First-principles data

* bare Cu(111) versus amorphous TiO2 with 4.1 OH per nm², initial uptake of methoxo(methyl)bis(methylcyclopentadienyl)hafnium with no inhibitor, precursor at 10 Pa: transition-state theory on optB88-vdW//r2SCAN+rVV10 (no better than guessing on published processes) (remark: r2SCAN+rVV10 missed its lab check on sticking probabilities; first steps on ideal surfaces, not a film's selectivity; one patch of a glass that a learned potential made; the limits are for a further step that takes 1 s or no time; this approach missed its lab check on selectivity; uptake on Cu(111) may be too high) lower limit of log10 of the uptake rate on Cu(111) over that on TiO2 (150 °C) -10.3, lower limit of log10 of the uptake rate on Cu(111) over that on TiO2 (250 °C) -9.7, lower limit of log10 of the uptake rate on Cu(111) over that on TiO2 (350 °C) -9.3, upper limit of log10 of the uptake rate on Cu(111) over that on TiO2 (150 °C) -2.1, upper limit of log10 of the uptake rate on Cu(111) over that on TiO2 (250 °C) -3.1, upper limit of log10 of the uptake rate on Cu(111) over that on TiO2 (350 °C) -3.7